Simulation summary

- gamma′-TaCo3: rev-vdW-DF2 electronic density of states near the Fermi level (within about 0.2 eV) 0.960 states/eV per atom, average Fermi velocity 2.591 10⁵ m/s